Simulation summary

compound & space group & method & remark & mixing enthalpy with respect to P-1 Zr6RuS and P-1 Hf6RuS [meV per atom] \\
\hline
Hf3Zr3RuS & No. 1 & BEEF-vdW & doubtful: it includes the strain energy of another functional's geometry & 8.640 \\